Calculated properties

non-SCC DFTB+LJ (tight binding) predicts that a 2D form of rhombohedral moly disulfide (3-layer slab) has an electron effective mass m* of 0.57 m_0. PBE+D3 gives CsK3Pb2O6 (Pm) (remark: doubtful) an orientationally averaged effective hole mass (harmonic average) of 2.227 m_0. PW91 gives Pt substituting for Ir in PdCoIr2Si8 (Cmmm) (1 in 4) (remark: doubtful: it includes the strain energy of another functional's geometry) a ΔE_sub of 0.16 eV. r2SCAN meta-GGA predicts that the (11-20) surface of Cd5S4Se (R3m) (8.5 Å film) has a computed Eg^dir of 2.021 eV. DFT (PBEsol) predicts that lithium hexafluorostannate (P-31m) has a computed Eg^dir of 5.383 eV. PBE+D3(BJ) predicts that a sheet of HfPtS4 (P2/m) (2 layers) (remark: doubtful: the cells may differ in a second way, such as a distortion that only some of them made, so their differences needn't come from the stated change) has an electron effective mass m* of 0.47 m_0. r2SCAN meta-GGA gives Cu2PdSn (P21/m) an average DOS within approximately ±0.2 eV of the Fermi level of 0.340 states/eV per atom. TPSS gives Ga_Al (site 2 of 4) in InAl4As4Sb (Imm2) (1/12 substitution) (remark: doubtful: it includes the strain energy of another functional's geometry) a ΔE_sub of 0.17 eV. r2SCAN meta-GGA gives Sn2GeSi (R3m) a cell length a of 4.271 angstrom and a c lattice constant of 21.34 angstrom. DFT (PBE) predicts that Pt2B (P63/mmc) has a volume of 13.0 Å3/atom. DFT-LDA gives V_B^{×} in LaB4C2 (P4/mmm) (28-atom supercell) an average DOS within approximately ±0.4 eV of the Fermi level of 0.253 states/eV per atom. r2SCAN meta-GGA predicts that V_N^{×} (next to 3 In and 1 Sc) in ScInN2 (P3m1) (36-atom supercell at -2% equibiaxial strain parallel to (0001), pure elements as reservoirs) (remark: doubtful: it includes the strain energy of another functional's geometry) has an E_form of 2.20 eV. r2SCAN+D3(BJ) predicts that a sheet of 2H-SnS2 (P-3m1) (4 layers) has an ionization energy of 6.94 eV. Measurements on SnS2 (P-3m1) find an ionisation energy of 6.44 eV (single crystal, 300 K, slight surface contamination, possible band bending, XPS). r2SCAN meta-GGA predicts that ThRu3B2 (P6/mmm) has a cell length a of 5.517 angstrom, a c lattice constant of 3.074 angstrom, a mass density of 11.41 g/cm^3, an avg. NN distance rNN of 2.357 angstrom and a mean separation ⟨d⟩ between thorium and its 20 closest neighbors of 3.157 angstrom. Measurements on it find a = 5.528 Å (hexagonal CeCo3B2 type). r2SCAN+D3(BJ) predicts that a 2D form of PbHgTe2 (R3m) (1 monolayer) has a CBM depth below vacuum of 4.68 eV. DFT (PBEsol) gives Fe3Co (Immm) a volume of 11.0 Å3/atom.